Calculated properties

Formula & Space group & Functional & Result \\
\hline
Fr$_2$Ni$_3$Te$_4$ & No. 69 & PET-MAD-S 1.6 (machine-learned potential) & shear modulus (Hill average) 6.95 GPa; Young's modulus (Hill average) 18.42 GPa; Poisson's ratio (Hill average) 0.324; longitudinal speed of sound in a polycrystal 2.080 km/s; transverse speed of sound in a polycrystal 1.060 km/s; elastic Debye temperature 109.4 K \\
Al$_8$CoCu$_2$Ni$_2$Pt$_3$ & No. 107 & MACE-MPA-0 (machine-learned potential) & shear modulus (Hill average) 54.93 GPa; Young's modulus (Hill average) 147.1 GPa; highest zone-centre vibration of the computed cell 337.1 cm⁻¹; energy of mixing from Co2NiCuAl4 and Pt2NiCuAl4 in the P4mm structure 0.158 meV/atom; Poisson's ratio (Hill average) 0.339; longitudinal speed of sound in a polycrystal 5.109 km/s \\
W2MoS4Te2 & Cm & PET-OMat-S+D3(BJ) (machine-learned potential) & shear modulus (Hill average) 34.60 GPa; Young's modulus (Hill average) 85.64 GPa; Poisson's ratio (Hill average) 0.238 \\
TaPd2Au & Fmmm & SevenNet-0 (machine-learned potential) & shear modulus (Hill average) 46.35 GPa; Young's modulus (Hill average) 129.5 GPa; Poisson's ratio (Hill average) 0.397; longitudinal speed of sound in a polycrystal 4.240 km/s; transverse speed of sound in a polycrystal 1.753 km/s; elastic Debye temperature 233.1 K \\
Pb$_6$S$_2$Se$_3$Te & No. 8 & MACE-MPA-0 (machine-learned potential) & shear modulus (Hill average) 21.06 GPa; Young's modulus (Hill average) 54.01 GPa; highest zone-centre vibration of the computed cell 219.9 cm⁻¹; energy of mixing from Pb3STe2 and Pb3SSe2 in the P-3m1 structure 6.230 meV/atom; Poisson's ratio (Hill average) 0.282; longitudinal speed of sound in a polycrystal 3.006 km/s \\
Sr3Mg3CdLa & I4mm & PET-MAD-S 1.6 (machine-learned potential) & shear modulus (Hill average) 13.71 GPa; Young's modulus (Hill average) 34.50 GPa; highest zone-centre vibration of the computed cell 183.7 cm⁻¹; energy of mixing from Sr3Mg4La and Sr3Cd4La in the P4/mmm structure 4.916 meV/atom; Poisson's ratio (Hill average) 0.258; longitudinal speed of sound in a polycrystal 3.449 km/s \\
LaPtGe2 & Cmcm & PET-MAD-S 1.6 (machine-learned potential) & shear modulus (Hill average) 36.77 GPa; Young's modulus (Hill average) 96.63 GPa; Poisson's ratio (Hill average) 0.314; longitudinal speed of sound in a polycrystal 3.799 km/s; transverse speed of sound in a polycrystal 1.978 km/s; elastic Debye temperature 238.2 K \\
IrLaRhSb$_2$ & No. 129 & SevenNet-l3i5 (machine-learned potential) & shear modulus (Hill average) 11.76 GPa; Young's modulus (Hill average) 34.06 GPa; elastic constant C11 137.3 GPa; elastic constant C12 86.18 GPa; elastic constant C13 100.0 GPa; elastic constant C33 144.1 GPa \\
CuF$_6$Rh & No. 163 & DFT (PBEsol) & shear modulus (Hill average) 31.72 GPa; Young's modulus (Hill average) 80.63 GPa; elastic constant C11 88.22 GPa; elastic constant C12 31.68 GPa \\
MgAg2SiSe4 & I-42m & DFT (PBEsol) & shear modulus (Hill average) 14.78 GPa; Young's modulus (Hill average) 40.79 GPa; elastic constant C11 69.45 GPa; elastic constant C12 51.39 GPa \\
Al$_2$CoHf & No. 63 & MACE-MPA-0 (machine-learned potential) & shear modulus (Hill average) 73.89 GPa; Young's modulus (Hill average) 189.4 GPa; Poisson's ratio (Hill average) 0.282; longitudinal speed of sound in a polycrystal 5.563 km/s; transverse speed of sound in a polycrystal 3.067 km/s; elastic Debye temperature 409.0 K \\
Ag$_2$Cu$_3$ & No. 139 & PET-OMAD-S (machine-learned potential) & shear modulus (Hill average) 33.41 GPa; Young's modulus (Hill average) 92.52 GPa; elastic constant C11 172.0 GPa; elastic constant C12 100.8 GPa; elastic constant C13 129.4 GPa; elastic constant C33 139.0 GPa \\
CoPd$_2$ & No. 139 & MEAM (force field) & shear modulus (Hill average) 94.27 GPa; Young's modulus (Hill average) 251.8 GPa; elastic constant C11 362.7 GPa; elastic constant C12 190.6 GPa; elastic constant C13 211.1 GPa; elastic constant C33 346.5 GPa \\
Al$_2$As$_7$Ga$_6$Sb & No. 8 & PET-OMAD-S (machine-learned potential) & shear modulus (Hill average) 35.24 GPa; Young's modulus (Hill average) 88.83 GPa; Poisson's ratio (Hill average) 0.260; Vickers hardness (empirical estimate) 5.321 GPa; longitudinal speed of sound in a polycrystal 4.687 km/s; transverse speed of sound in a polycrystal 2.668 km/s \\
LaY3AgAu & I4/mmm & MACE-MPA-0 (machine-learned potential) & shear modulus (Hill average) 24.95 GPa; Young's modulus (Hill average) 63.71 GPa; highest zone-centre vibration of the computed cell 122.7 cm⁻¹; energy of mixing from LaY3Ag2 and LaY3Au2 in the P4/mmm structure 0.103 meV/atom; Poisson's ratio (Hill average) 0.277; longitudinal speed of sound in a polycrystal 3.363 km/s \\
Pt3Ag5 & Cmmm & EAM (force field) & shear modulus (Hill average) 43.58 GPa; Young's modulus (Hill average) 118.9 GPa; Poisson's ratio (Hill average) 0.365; longitudinal speed of sound in a polycrystal 3.702 km/s; transverse speed of sound in a polycrystal 1.709 km/s; elastic Debye temperature 229.2 K \\